DFT (r2SCAN) predicts that CaLa2Cu2Zn2Si4 (space group Immm) has a Fermi-level density of states of 0.36 per eV per atom.
DFT (r2SCAN) predicts that Li2AuSn (space group F-43m) has a Fermi-level density of states of 0.24 per eV per atom.
DFT (r2SCAN) predicts that Mg6InSn5 (space group Immm) has a Fermi-level density of states of 0.32 per eV per atom.
DFT (r2SCAN) gives Sc2Fe3Ge (space group P6_3/mmc) a Fermi-level density of states of 0.18 per eV per atom.
DFT (r2SCAN) gives Ba2MgGa (space group Cmcm) a Fermi-level density of states of 0.61 per eV per atom.
DFT (r2SCAN) predicts that ScZr2Co3 (space group P4/mmm) has a Fermi-level density of states of 0.43 per eV per atom.
DFT (r2SCAN) predicts that Pd3ZnIn2 (space group P4/mmm) has a Fermi-level density of states of 0.33 per eV per atom.
DFT (r2SCAN) predicts that ZrTi2Ga (space group P2/m) has a Fermi-level density of states of 0.84 per eV per atom.
DFT (r2SCAN) gives La2CoPt3Si4 (space group P-4m2) a Fermi-level density of states of 0.42 per eV per atom.
r²SCAN+U+rVV10 predicts that CsTl2WBr8 (space group P2/m) has a Fermi-level density of states of 0.10 per eV per atom.
DFT (r2SCAN) predicts that Fe3Ni12Rh (space group P4/mmm) has a Fermi-level density of states of 0.81 per eV per atom.
DFT (r2SCAN) predicts that Y3Mg3RhAu2 (space group P-62m) has a Fermi-level density of states of 0.95 per eV per atom.